Calculated properties

ωB97M-V//ωB97X-D3(BJ) run on gaseous Ni(C2H4)(CO), name: carbonyl(ethylene)nickel (remark: not checked against measurements) finished: vertical electron affinity = 0.16 eV
CCSD(T)//ωB97X-D3(BJ) run on gaseous CBr2, name: dibromomethylene (remark: not checked against measurements) finished: vertical electron affinity = 1.53 eV, adiabatic electron affinity = 1.92 eV, anion vertical detachment energy = 2.16 eV
CCSD(T)//ωB97X-D3(BJ) run on gaseous SnOI, name: iodooxotin (remark: not checked against measurements; probably a little low, as the bonds to iodine come out too short) finished: vertical electron affinity = 3.05 eV, anion vertical detachment energy = 3.64 eV
ωB97M-V//ωB97X-D3(BJ) run on gaseous SiFI, name: fluoroiodosilylene (remark: not checked against measurements) finished: vertical electron affinity = 0.81 eV, adiabatic electron affinity = 1.08 eV, anion vertical detachment energy = 1.23 eV
B2GP-PLYP-D3(BJ)//ωB97X-D3(BJ) run on gaseous PdO2, name: palladium dioxide (remark: not checked against measurements; a ground state's spin is unsure; not a one-electron transition, so may not be a spectrum's first strong band) finished: vertical electron affinity = 3.03 eV
ωB97M-V//ωB97X-D3(BJ) run on gaseous AsOI2, name: diiodooxoarsenic (remark: not checked against measurements; probably a little low, as the bonds to iodine come out too short) finished: vertical electron affinity = 3.55 eV, anion vertical detachment energy = 4.24 eV
r²SCAN-D4//ωB97X-D3(BJ) run on gaseous WI3, name: tungsten triiodide (remark: not checked against measurements; probably a little low, as the bonds to iodine come out too short) finished: vertical electron affinity = 1.88 eV, anion vertical detachment energy = 2.56 eV
r²SCAN-D4//ωB97X-D3(BJ) run on gaseous GeH2I, name: iodogermyl radical (remark: not checked against measurements; probably a little low, as the bonds to iodine come out too short) finished: vertical electron affinity = 1.59 eV, anion vertical detachment energy = 2.87 eV
r²SCAN-D4//ωB97X-D3(BJ) run on gaseous RuCl, name: ruthenium monochloride (remark: not checked against measurements; includes a large, rough spin-orbit shift; not a one-electron transition, so may not be a spectrum's first strong band) finished: vertical electron affinity = 1.46 eV, anion vertical detachment energy = 1.61 eV
ωB97M-V//ωB97X-D3(BJ) run on gaseous GeO, name: germanium monoxide (remark: not checked against measurements) finished: vertical electron affinity = 0.13 eV, adiabatic electron affinity = 0.21 eV, anion vertical detachment energy = 0.28 eV
B2GP-PLYP-D3(BJ)//ωB97X-D3(BJ) run on gaseous GaF2I, name: difluoroiodogallium (remark: not checked against measurements; probably a little low, as the bonds to iodine come out too short) finished: vertical electron affinity = 0.63 eV, anion vertical detachment energy = 3.04 eV
PBE0-D3(BJ)//ωB97X-D3(BJ) run on gaseous CClBr, name: bromochloromethylene (remark: not checked against measurements) finished: vertical electron affinity = 1.51 eV, adiabatic electron affinity = 1.86 eV, anion vertical detachment energy = 2.22 eV